DFT results

Within r2SCAN, a Si dangling bond (backed by two Si and one Ge) with added F near the interface of HfO2/SiO2 on Si0.75Ge0.25(001) strained to Si (d = 0.5 Å into Si0.75Ge0.25, measured from interface 1 (SiO2 on the upper (001) face of Si0.75Ge0.25)) (remark: one site in one model; shallow levels aren't counted; a lower structure may be missing) is found to have a charge state stable throughout the band gap of Si0.75Ge0.25 of 0.00 e.

A Si dangling bond (backed by three Si, a centre of the Pb family) with added H near the interface of SiO2/Si0.75Ge0.25(110) interface with the Si0.75Ge0.25 strained to Si (at a depth of 0.8 Å in the Si0.75Ge0.25 from interface 2) was studied in r2SCAN (remark: one site in one model; shallow levels aren't counted; a lower structure may be missing), where its charge state stable throughout the band gap of Si0.75Ge0.25 equals 0.00 e.